* BOC(CH3)(CHC(CH3)(O))/Ir(100): RPBE//rev-vdW-DF2 (remark: the same calculation in rev-vdW-DF2 missed its lab check) formation energy referenced to gas-phase BH3, H2O, CH4 and H2 3.73 eV
* Si vacancy near the SiO2/relaxed Si0.25Ge0.75(001) interface, 0.2 Å into the amorphous SiO2 from interface 1, at a site bonded to 2 O + 2 Si, Fermi level at the VBM of Si0.25Ge0.75, against Si: r2SCAN (remark: one site in one model; not checked against measurements) formation energy (q = 0) 1.72 eV
* an O vacancy near the interface of amorphous HfO2 on amorphous In2O3, 1.0 Å into the amorphous HfO2 from interface 1, at a site bonded to 3 Hf + 1 In, Fermi level at the VBM of amorphous In2O3, against O2 molecules: HISS (remark: one site in one model; not checked against measurements) formation energy (q = 0) 5.28 eV
* cyclo[CCH2CHCHCHCH2CH2CH] adsorbed on Al/Cu-terminated θ-CuAl2(101): rev-vdW-DF2 (remark: this method missed its lab check) formation energy referenced to gas-phase CH4 and H2 7.97 eV
* interstitial Na atom in the vicinity of the SiO2/Si3N4 interface, 4.4 Å into the amorphous Si3N4 from interface 2, bonded to 4 N at charge +1, bonded to 4 N at charge -1, Fermi level at the VBM of amorphous Si3N4, against bcc Na: HISS (remark: one site in one model; a hybrid's energy for a metal is a doubtful reference; not checked against measurements) formation energy (q = +1) -3.28 eV, formation energy (q = 0) 0.18 eV, formation energy (q = -1) 2.33 eV
* HfCp2 adsorbed on Hf/N-terminated HfN(100): r²SCAN+rVV10//rev-vdW-DF2 (remark: the same calculation in rev-vdW-DF2 missed its lab check) E_form (ref. Hf(s), CH4(g), H2(g)) 9.94 eV
* H on tetragonal MoSi2(112), Si-terminated and precovered with 9.7 CO fragments/nm², surface cell area 1.24 nm²: rev-vdW-DF2 (remark: this method missed its lab check on clean surfaces; the surface itself rearranges; the layer rearranges into a lower form than its reference; may include a further rebuilding of the surface) formation energy relative to H2(g) 1.88 eV, E_ads − E_ads(clean surface), positive if weaker 2.40 eV
* atomic C adsorbed on Al/Co-terminated CoAl(110) precovered with 6.6 Al(CH3) per nm², 0.91 nm² cell: r²SCAN+rVV10//rev-vdW-DF2 (remark: the same calculation in rev-vdW-DF2 missed its lab check on clean surfaces; the slab's lower magnetic state isn't used) formation energy referenced to gas-phase CH4 and H2 2.04 eV, E_ads − E_ads(clean surface), positive if weaker 0.54 eV
* hydrogen interstitial close to the amorphous HfO2/amorphous Al2O3 interface, z = 5.8 Å into a-HfO2 (z = 0 at interface 1), nearest bonded atoms 1 O at q = +1 and 3 Hf at q = -1, ε_F = ε_VBM of a-HfO2, μ set by molecular H2: HISS (remark: one site in one model; not checked against measurements) formation energy (q = +1) -4.06 eV
* SiH3SiH2 adsorbed on Ni/Si-terminated NiSi(111) precovered with 8.6 CO per nm², 1.16 nm² cell: r²SCAN+rVV10//rev-vdW-DF2 (remark: the same calculation in rev-vdW-DF2 missed its lab check on clean surfaces; the surface itself rearranges; the layer rearranges into a higher form than its reference, and a lower one may exist) formation energy referenced to gas-phase SiH4 and H2 0.34 eV, E_ads − E_ads(clean surface), positive if weaker 1.41 eV
* Cl occupying the oxygen site in amorphous 4:2:3 In-Ga-Zn oxide, site: O, original coordination: 3 In (2.05, 2.10, 2.11 Å), Fermi level: CBM, reference states: ½Cl2 and ½O2: HSE06 (relaxed in HSE06) (remark: a learned potential made the glass; not checked against measurements; one site in one model; includes a lasting rearrangement of the glass) defect formation energy, q = +1 1.44 eV
* interstitial H near the SiO2/GaN(1-100) interface, 5.3 Å into the GaN from interface 1, bonded to 1 N at charge +1, bonded to 3 Ga at charge -1, Fermi level at the VBM of GaN, against H2 molecules: HISS (remark: one site in one model; not checked against measurements) formation energy (q = 0) 3.12 eV, formation energy (q = -1) 5.45 eV
* interstitial O in amorphous In-Ga-Zn oxide (In:Ga:Zn = 10:1:1), at a site where it rests at charge 0 as a peroxide ion, with O bonded to In at 2.12 Å, Ga at 2.15 Å, and O bonded to In at 2.17 Å, In at 2.18 Å, Fermi level at the conduction band minimum, against ½O2: HSE06 (remark: a learned potential made the glass; not checked against measurements, and a related check on crystals missed; one site in one model; includes a lasting rearrangement of the glass) defect formation energy, q = -2 -0.52 eV
* SiH2F adsorbed on the Si-terminated HfSi(210) surface (b < c < a): r²SCAN+rVV10//rev-vdW-DF2 (remark: the same calculation in rev-vdW-DF2 missed its lab check) formation energy E_f with respect to gaseous HF, SiH4 and H2 -2.26 eV
* AlH(CH3) on Al-terminated ZrAl3(110) with the ZrAl₃-type (D0₂₃) structure: RPBE//rev-vdW-DF2 (remark: the same calculation in rev-vdW-DF2 missed its lab check) formation energy from bulk Al and gaseous CH4 0.13 eV
* Ni(CH3NC(CH3)NCH2)(ads) on Ni2Al3(10-11) with outermost Al layer: rev-vdW-DF2 (remark: this method missed its lab check) formation energy referenced to solid Ni and gas-phase CH4, NH3 and H2 2.22 eV